We ran PET-OMAD-S (machine-learned potential) on Ag₃NbTa [Cmcm, no. 63] and found that its lowest zone-centre optic mode frequency (negative when imaginary) is 67.35 1/cm.
When NbO₄Ti [I4̄m2, no. 119] (under uniaxial strain of -2% in the [001] direction) is calculated with SevenNet-0 (machine-learned potential), the lowest zone-centre optic mode frequency (negative when imaginary) is 75.79 1/cm.
We ran GGA-PBEsol on Ta2WNbC2 [Pm] and found that its lowest zone-centre optic mode frequency (negative when imaginary) is 133.9 1/cm, its electron-phonon coupling constant λ is 0.331 and its mean free path of electrons at room temperature is 8.966 nm.
We ran rVV10 on Ga4Te3Se [P3m1] (+0.75% shear strain between [0001] and [11-20]) and found that its lowest zone-centre optic mode frequency (negative when imaginary) is 16.74 1/cm.
When AlC₂RuTi₄ [P6̄m2, no. 187] is calculated with GGA-PBEsol, the lowest zone-centre optic mode frequency (negative when imaginary) is 75.47 1/cm, the phonon-induced electrical resistivity parallel to the basal plane at room temperature is 52.60 micro-ohm cm, the phonon resistivity ρph parallel to c at room temperature is 79.43 micro-ohm cm, the electron-phonon coupling constant λ is 0.591 and the mean free path of electrons at room temperature is 2.749 nm.
We ran GGA-PBEsol on bronze-phase titania (under uniaxial strain of +0.5% in the [001] direction) and found that its lowest zone-centre optic mode frequency (negative when imaginary) is 123.0 1/cm, its average high-frequency dielectric constant is 6.069 and its n∞ (orientational average) is 2.463. In experiments on unstrained TiO2 (anatase, I41/amd), the refractive index is 2.6 (at 589 nm, single listed index). In experiments on unstrained TiO2 (rutile, P42/mnm), the electronic permittivity is 7.33 (low temperature).
We ran MACE-MPA-0 (machine-learned potential) on GaSiSrZn₂ [I4mm, no. 107] (under uniaxial strain of +1.6% in the [100] direction) and found that its lowest zone-centre optic mode frequency (negative when imaginary) is 54.50 1/cm.
When Mg₄SSeTe₂ [R3m, no. 160] is calculated with MACE-MPA-0 (machine-learned potential), the lowest zone-centre optic mode frequency (negative when imaginary) is 31.51 1/cm.